transition-state theory with Eckart tunneling on PBE0-D3(BJ)//ωB97X-D3(BJ) run on gas-phase reaction HCl + cyclo[OSiH2OSiH2OSiH2] → HOSiH2OSiH2OSiH2Cl, second reactant: a molecular model of a siloxane ring of three Si; surface modeled: silica (remark: not checked against measurements; part of the path wasn't followed, so the barrier may be higher) finished: log₁₀ of the second-order rate constant (cm³ molecule⁻¹ s⁻¹) in the infinite-pressure limit at 100 °C = -23.2, log₁₀ of the second-order rate constant (cm³ molecule⁻¹ s⁻¹) in the infinite-pressure limit at 200 °C = -20.9, log₁₀ of the second-order rate constant (cm³ molecule⁻¹ s⁻¹) in the infinite-pressure limit at 300 °C = -19.4, log₁₀ of the second-order rate constant (cm³ molecule⁻¹ s⁻¹) in the infinite-pressure limit at 400 °C = -18.3
rev-vdW-DF2 run on interstitial hydrogen beneath the stepped Ir(211) surface, H areal density 1.4 nm⁻², energetically preferred site in the top 2.15 Å of the solid (remark: this method missed its lab check on pure metals) finished: dissociative absorption energy of gaseous H2 per H atom (negative for exothermic uptake) = 0.81 eV, energy relative to the adsorbed state H* = 1.57 eV
HSE06 run on monoclinic ZrO2, zirconium-site platinum, most stable geometry for each charge state (remark: the supercell may bias an open shell's anisotropy; not checked against measurements) finished: P_min (q = +1, EF at VBM), lowest principal value of the elastic dipole tensor Pij (P > 0 for expansion) = -9.9 eV, intermediate principal component of the defect elastic dipole in charge state +1, Fermi energy at the valence-band maximum, positive for a defect that expands the host = -0.8 eV, maximum eigenvalue of the elastic dipole tensor Pij for q = +1 and EF = E_VBM (positive = expansive) = 9.0 eV
r²SCAN on r²SCAN+rVV10 geometries run on bulk layered hexagonal (P63/mmc) AlN (remark: not checked against measurements) finished: formation energy E_f with respect to bulk wurtzite (P63mc) = 221.8 meV per cation
ωB97M-V//ωB97X-D3(BJ) run on gas-phase dissociation Sn(hmds)2⁺ → Sn(hmds) + hmds⁺ (rearranged), hmds: bis(trimethylsilyl)amido (remark: not checked against measurements) finished: dissociation energy D_0 = 1.64 eV
r²SCAN+rVV10 run on AP-stacked bilayer PtS2 along the sliding path from AbC AcB to AbC BaC, 4 GPa out-of-plane compression, bottom-to-top site notation, anions capitalized (remark: this method missed its lab check) finished: width of a shear stacking boundary according to the Frenkel-Kontorova model = 2.12 nm
transition-state theory on rev-vdW-DF2//r²SCAN+rVV10 run on a-SiO2 with a surface OH coverage of 4.1 per nm², reaction C8H11O3Si* + H* → C8H12O3Si at a full inhibitor layer of trimethoxy(phenyl)silane (bound by SiPh(OMe)3 + H* → SiC8H11O2* + CH4O; 2.1 per nm²), 1.45 nm² supercell (remark: r2SCAN+rVV10 missed its lab check on layers' densities and losses; one patch of a glass that a learned potential made; the reference surface relaxed to a lower form; the slab has a lower form; with estimated vibrations) finished: log10 of the net rate per site in s⁻¹ at 150 °C, ignoring competing reactions = -10.6, log10 of the net rate per site in s⁻¹ at 250 °C, ignoring competing reactions = -4.9, log10 of the net rate per site in s⁻¹ at 350 °C, ignoring competing reactions = -1.1, log10 of the net rate per site in s⁻¹ at 450 °C, ignoring competing reactions = 1.3
B2GP-PLYP-D3(BJ)//ωB97X-D3(BJ) run on gas-phase dissociative ionization e⁻ + SiMe(OEt)2 → Si(OEt)2 + CH3⁺ + 2 e⁻ (remark: not checked against measurements) finished: Eth (thermochemical, 0 K) = 11.46 eV
harmonic transition-state theory on r²SCAN+rVV10//rev-vdW-DF2 run on reaction Ta(CH3)3Cl2* + AlCl2* → Ta(CH3)3Cl* + AlCl3* on the Al-terminated Al3Ta(110) surface (remark: the same calculation in rev-vdW-DF2 missed its lab check on barriers; an adsorbed state has a lower form, perhaps behind a barrier; the barrier may be too low, as DFT didn't follow the whole path; no saddle, as the path falls straight to the products) finished: log10 of the forward reaction rate per site in s⁻¹ at unit coverages and 200 °C = 7.0, log10 of the forward reaction rate per site in s⁻¹ at unit coverages and 300 °C = 7.6, log10 of the forward reaction rate per site in s⁻¹ at unit coverages and 400 °C = 8.0
optB88-vdW//rev-vdW-DF2 run on adsorbed WI3 on W(110) (remark: the same calculation in rev-vdW-DF2 missed its lab check; a bond is so stretched that an adsorbate may be little more than its pieces; some starts fell apart, so it may be short-lived) finished: adsorption energy E_ads (negative = bound) = -7.21 eV, ΔEf (vs. W(s), HI(g), H2(g)) = -5.61 eV
r²SCAN+rVV10//rev-vdW-DF2 run on the reaction AlF2I* → AlFI* + F* on Al/Rh-terminated RhAl(110) (remark: the same calculation in rev-vdW-DF2 missed its lab check) finished: TS energy vs. gas-phase reactant = -1.63 eV
DD-PBE0 on HSE06 geometries run on β-Si3N4, silicon-site yttrium, charge +1, spin 1, about Cs symmetry, nucleus: Y with 7 N at 2.20 to 2.91 Å, part of the defect, 4.05 Å from the atom with the most spin finished: Voronoi spin population of the atom = 0.000 electrons
PBE0-D3(BJ) on r²SCAN+rVV10 geometries run on vitreous Sc2O3, reaction Sc-O + H2O → Sc-OH + H-O of one molecule with one Sc-O bond, for a single typical 2.04 Å bond, target Sc 5-fold coordinated by O, leaving O 4-fold by Sc at 88°, 89° and 134° to the bond (remark: a learned potential made the glass; the molecule falls apart with no barrier; the attacked bond doesn't fully break) finished: calculated Γ-point band gap of the product supercell = 6.31 eV
harmonic transition-state theory on r²SCAN+rVV10//rev-vdW-DF2 run on reaction Ni(Me-amd)* → Ni* + Me-amd* on Al/Ni-terminated NiAl(110) precovered with 12.8 Al per nm², 0.94 nm² cell, Me-amd: N,N'-dimethylacetamidinate (remark: the same calculation in rev-vdW-DF2 missed its lab check on clean surfaces' barriers; the surface itself rearranges) finished: base-10 logarithm of the forward reaction rate constant in s⁻¹ at 200 °C = 10.8, base-10 logarithm of the forward reaction rate constant in s⁻¹ at 300 °C = 11.3, base-10 logarithm of the forward reaction rate constant in s⁻¹ at 400 °C = 11.7, log10 kb (s⁻¹ per site, unit coverages) at 300 °C = 8.2
HSE06 ΔSCF on r²SCAN geometries run on 2H-WSe2, pair made of selenium-site nitrogen and selenium-site nitrogen, 2H polytype, at the measured lattice, charge 0, atom: Se with 3 W at 2.54 to 2.58 Å and 2 N at 3.21 to 3.22 Å, 3.2 Å from the defect (remark: such values missed their lab check, which had only other elements) finished: ΔEB(Se 3d) relative to the perfect crystal = -0.24 eV
ωB97M-V//ωB97X-D3(BJ) run on gaseous ZrCl3(NSi2H6), name: trichloro(disilylamido)zirconium finished: N 2p contribution to the orbital from which the electron is removed in vertical ionisation = 60 %, H 1s contribution to the orbital from which the electron is removed in vertical ionisation = 24 %, Cl 3p contribution to the orbital from which the electron is removed in vertical ionisation = 8 %, Zr 4d contribution to the orbital from which the electron is removed in vertical ionisation = 4 %, rms radius of the orbital vacated by ionization without geometry relaxation = 2.0 angstrom
r²SCAN-D4//ωB97X-D3(BJ) run on the gas-phase ion-pair formation e⁻ + SiHFBrI → SiHBrI⁺ + F⁻ + e⁻ (remark: not checked against measurements) finished: Eth (thermochemical, 0 K) = 10.56 eV
PBEsol ΔSCF on r²SCAN+rVV10 geometries run on hydroxylated wurtzite ZnO(0001), with 5.6 bridging OH per nm², Hf atom (in C6H18HfN3; bonded to 3 N, and to 2 O of the surface) of the adsorbed product of the step O-H* + Hf(NMe2)4 → O-Hf(NMe2)3* + HNMe2, coverage 0.92 per nm² (remark: its lab check passed, but had no case like this; the slab has an unscreened polarization field; the slab's own field lowers the top's lines by roughly 0.2 eV against the substrate's; its calibration, in a metal, may not carry over; the product may have lower forms; less sure for a transition metal in a compound) finished: BE(Hf 4f7/2) relative to E_vac of the surface prior to adsorption (single-line experimental calibration) = 18.30 eV
r²SCAN+rVV10 with HSE06 band edges run on t-Te, tungsten interstitial, atoms exchanged with reservoirs of the pure elements (remark: an unsure finite-size correction; a lower state may be missing; not checked against measurements) finished: formation energy (EF = Eg/2) = 2.81 eV, favored charge state for the Fermi level at the gap center = 1 e
r2SCAN run on Si dangling bond (Si_3≡Si•) with added F near the HfO2/Si(001) interface, 0.7 Å deep in Si, interface 2, bottom Si(001)/HfO2 interface (remark: one site in one model; the site was built around H, so may be tight; a lower structure may be missing; the passivant also bonds to other atoms; not checked against measurements) finished: energy released on trapping interstitial fluorine from 7.9 Å inside the silicon (positive if bound, Fermi energy at the silicon valence band top) = 2.82 eV, binding energy relative to interstitial F at a depth of 7.9 Å in the Si (positive if bound) with the Fermi level at Si midgap = 2.82 eV, F binding energy referenced to an interstitial site 7.9 Å inside the Si (Fermi energy at the CBM of Si, positive if favorable) = 2.55 eV
r²SCAN with semicore states run on amorphous In-Ga-O with In:Ga = 2:1, O atom (bonded to 4 In at 2.17 to 2.47 Å), quenched sample no. 1, free of defects (remark: such values missed their lab check; a learned potential made the glass) finished: C_Q (e²qQ/h) of ¹⁷O = -2.08 MHz
r²SCAN+rVV10 run on polar orthorhombic (Pca21) ZrO2 with Ce on 18.8% of the cation sites, stress-free, one quasi-random Zr26Ce6O64 cell (remark: not checked against measurements) finished: isotropic aggregate bulk modulus, (KV + KR)/2 = 210 GPa, shear modulus (Voigt–Reuss–Hill average) = 93 GPa
ωB97M-V//r²SCAN+rVV10 run on Si0.5Ge0.5(100)-(2×1) surface, each dimer atom capped by one H, etch step (*Ge)2(*SiH)GeH + Cl2(g) → (*Ge)(*SiH)GeHCl + *GeCl (Cl2 breaking the Ge-Ge back bond), 1.22 nm² surface cell (remark: not checked against measurements; one random arrangement of the alloy) finished: reaction energy relative to the separated reactants = -1.83 eV
PBE0-D3(BJ)//ωB97X-D3(BJ) run on pre-reactive complex of the abstraction Al(CH3)2Cl + SiH3 → Al(CH3)2 + SiH3Cl in the gas phase, doublet state (remark: not checked against measurements) finished: enthalpy at 298 K with respect to the infinitely separated reactants = -37.5 kJ/mol